DFT results

We ran HSE06 on r2SCAN geometries on an In atom (neighbours O at 2.09, 2.10, 2.14, 2.21 and 2.22 Å; nearest metal Ga at 2.99 Å; 3.76 Å from the defect) at an O vacancy with one H 3.1 Å away (charge 0; as H on metal; the missing O was bonded to 1 In, 1 Ga and 1 Zn; the metals nearest to the vacant site are In at 1.7 Å, Zn at 2.2 Å, Zn at 3.2 Å, In at 3.4 Å and Ga at 3.4 Å) in low-density amorphous InGaZnO4 (4.75 g/cm³) (remark: a learned potential made the glass; this form is never the stable one in HSE06) and found that its net s spin on the atom (in its PAW sphere) is 0.004 electrons, its net p spin on the atom (in its PAW sphere) is 0.002 electrons and its net d spin on the atom (in its PAW sphere) is 0.000 electrons. When the aqueous oxidation of the Si-Sb bond of Si(OH)3-SbH2 (a cluster model of antimony-doped silicon) by HO2⁻ (3 further explicit waters, etchant at 1 mol/L, multistep oxidation) is calculated with LC-ωPBE-D3(BJ)/SMD//B3LYP-D4 (remark: this method missed its lab check; the change with temperature is unreliable), the log10 of the Eyring rate per bond in s⁻¹ (80 °C, 1 mol/L of etchant) is 6.3. When gaseous WCl5(NiPr2) (name: pentachloro(diisopropylamido)tungsten) is calculated with ωB97M-V//ωB97X-D3(BJ) (remark: the ion is at best metastable), the change in the cation's energy on relaxing from the neutral's geometry is -0.92 eV. When C2H6(ads) → C2H5(ads) + H(ads) on Al-terminated NiAl(100) is calculated with harmonic transition-state theory on optB88-vdW//rev-vdW-DF2 (remark: the same calculation in rev-vdW-DF2 missed its lab check on barriers), the log10 of the forward rate constant in s⁻¹ (200 °C) is 2.6, the log10 of the forward rate constant in s⁻¹ (300 °C) is 4.0, the log10 of the forward rate constant in s⁻¹ (400 °C) is 5.0, the log10 of the backward rate constant in s⁻¹ (300 °C, per site at unit coverages) is -1.3 and the log10 of the reaction probability per collision from the gas (300 °C) is -7.6.